## rhodium [Fm-3m, No. 225], (11 9 -1)-oriented surface, unreconstructed (110) vicinal
DFT-PBEsol results
remark: not checked against measurements
surface energy: 2.95 J/m²

## vacuum-separated Hf0.5Zr0.5O2 (010) slab containing 5 cation planes and constructed from the non-centrosymmetric orthorhombic structure (space group Pca2_1), P_s along c, interleaved Hf and Zr atomic layers, nothing adsorbed
PBEsol on r2SCAN+rVV10 geometries results
remark: not checked against measurements; it may have no barrier to the lower form; only metastable
surface energy (mean of both faces): 1.87 J/m²
energy relative to the bulk monoclinic (P21/c) phase: 674.6 meV per cation
magnitude of the difference between its faces' vacuum levels: 0.19 eV

## TiN [Fm-3m], (332) surface, unreconstructed, vicinal to Ti-ended (111), lowest-energy edge termination in PBEsol at midway chemical potentials, whose least coordinated atom is Ti with 3 neighbours, with 0.67 more N atoms per period than the crystal and its terraces would have
DFT-PBEsol results
remark: not checked against measurements
surface energy (chemical potentials midway between the pure elements' limits): 3.62 J/m²

## free-standing (0001) film of 4 cation layers cut from hexagonal (P-3m1) La2O3, 2×2 slab with H2O adsorbed on both sides, 1 per 53 Å² on each, indexed to a 3.9 × 3.9 × 6.1 Å cell
PBEsol on r2SCAN+rVV10 geometries results
remark: the same calculation in r2SCAN+rVV10 missed its lab check; it may have no barrier to the lower form; only metastable
surface energy (mean of both faces, relative to the crystal and free H2O at 0 K): 0.54 J/m²
energy change from the bare film (per H2O taken up, negative if favorable): -0.863 eV

## freestanding ZrO2 membrane with (011) faces and 8 cation layers, derived from the centrosymmetric Pbcn polymorph, indices defined for lattice constants 5.0, 5.6, 5.2 Å, nothing adsorbed
one-shot HSE06 on r2SCAN+rVV10 orbitals and geometries results
remark: not checked against measurements; the Pbcn crystal isn't quite a minimum; it may have no barrier to the lower form; only metastable
surface energy (mean of both faces): 1.63 J/m²

## a free-standing (101) film of 6 cation layers cut from rutile (P42/mnm) GeO2, 2×1 cell, with 1 × (O replaced by 2 Cl) on each face per 46 Å² cell
LDA on r2SCAN+rVV10 geometries results
remark: not checked against measurements
surface energy (mean of both faces, relative to the crystal and free HCl and H2O at 0 K): 1.35 J/m²
energy relative to the bulk rutile (P42/mnm) phase and free HCl and H2O at 0 K: 325.4 meV per cation
energy change from the bare film (per O replaced by 2 Cl, taking up HCl and giving off H2O, negative if favorable): -1.716 eV
magnitude of the difference between its faces' vacuum levels: 0.04 eV

## freestanding corundum-type Al2O3 (α phase, R-3c) nanosheet with (11-20) faces and a thickness of 6 cation layers, indexed with a = 4.8 Å, b = 4.8 Å, c = 13.0 Å, 1 × (O → 2 Cl) per 36 Å² surface cell on each side
r2SCAN on r2SCAN+rVV10 geometries results
remark: not checked against measurements
surface energy (mean of both faces, relative to the crystal and free HCl and H2O at 0 K): 1.64 J/m²
energy relative to the bulk α (corundum, R-3c) phase and free HCl and H2O at 0 K: 303.1 meV per cation
energy change from the bare film (per O replaced by 2 Cl, taking up HCl and giving off H2O, negative if favorable): -1.443 eV
magnitude of the difference between its faces' vacuum levels: 0.00 eV

## a free-standing (101) film of 5 cation layers cut from tetragonal (P42/nmc) HfO2, indexed on a 3.6 × 3.6 × 5.2 Å cell, with 4 × (O added as a peroxide) on each face per 45 Å² cell
r2SCAN+rVV10 results
remark: not checked against measurements; it may have no barrier to the lower form; only metastable
surface energy (mean of both faces, relative to the crystal and free O2 at 0 K): 2.31 J/m²
energy above the lowest structure found for this film: 48 meV per cation
magnitude of the difference between its faces' vacuum levels: 0.01 eV

## iridium [Fm-3m, No. 225], (3 3 -1)-oriented surface, unreconstructed (110) vicinal
LDA on rescaled PBEsol geometries results
remark: not checked against measurements
surface energy: 3.31 J/m²

## cobalt(10-12) surface [P6_3/mmc, No. 194], unreconstructed stepped surface, (10-11) terraces with closely spaced top two planes, PBEsol minimum-energy edge termination with 7-fold coordinated Co as its least coordinated atom
DFT-PBEsol results
remark: not checked against measurements
surface energy: 2.98 J/m²
measured: Co (Fm-3m): mean surface energy 2.282 J/m² (high temperature, near melting point)

## β-Ga2O3 film (C2/m phase, (010) orientation, free-standing, 7 cation layers), indices defined for lattice constants 12.2, 3.0, 5.8 Å, nothing adsorbed
r2SCAN on r2SCAN+rVV10 geometries results
remark: not checked against measurements
surface energy (mean of both faces): 1.54 J/m²
energy relative to the bulk β (C2/m) phase: 473.5 meV per cation
magnitude of the difference between its faces' vacuum levels: 0.00 eV

## free-standing SnO2(001) (α-PbO2-type parent phase, Pbcn, No. 60, thickness of 3 cation layers), indices defined for lattice constants 4.7, 5.7, 5.2 Å, nothing adsorbed
r2SCAN+rVV10 results
remark: not checked against measurements
surface energy (mean of both faces): 1.93 J/m²
energy relative to the bulk rutile (P42/mnm) phase: 1129.3 meV per cation
energy of the crystal that it was cut from relative to the bulk rutile (P42/mnm) phase: 41.3 meV per cation
magnitude of the difference between its faces' vacuum levels: 0.00 eV

## a free-standing (110) film of 10 cation layers cut from zinc blende (F-43m) GaN, indexed on a 4.5 × 4.5 × 4.5 Å cell, 2×2 cell, with 3 H2O taken up on each face per 57 Å² cell
r2SCAN+rVV10 results
remark: this method missed its lab check
surface energy (mean of both faces, relative to the crystal and free H2O at 0 K): 0.09 J/m²
energy change from the bare film (per H2O taken up, negative if favorable): -2.590 eV

## a free-standing (111) film of 5 cation layers cut from cubic (fluorite, Fm-3m) CeO2, with 3 HCl taken up on each face per 51 Å² cell
r2SCAN+rVV10 results
remark: not checked against measurements
surface energy (mean of both faces, relative to the crystal and free HCl at 0 K): -0.11 J/m²
energy relative to the bulk cubic (fluorite, Fm-3m) phase and free HCl at 0 K: -36.4 meV per cation
energy change from the bare film (per HCl taken up, negative if favorable): -1.241 eV

## nickel(1 0 0) surface [Fm-3m, No. 225], unreconstructed surface
DFT-PBEsol results
remark: not checked against measurements
surface energy: 2.63 J/m²
measured: Ni (Fm-3m): mean surface energy 1.82 J/m²

## suspended 8-cation-layer-thick TiO2 membrane cut parallel to the (100) plane of anatase (I41/amd), 2×1 slab, both faces treated alike, 2 × (2 N substituting 3 O) per face, per 72 Å² cell
r2SCAN on r2SCAN+rVV10 geometries results
remark: not checked against measurements
surface energy (mean of both faces, relative to the crystal and free NH3 and H2O at 0 K): 2.94 J/m²
energy change from the bare film (per 3 O replaced by 2 N, taking up NH3 and giving off H2O, negative if favorable): 4.847 eV
magnitude of the difference between its faces' vacuum levels: 0.00 eV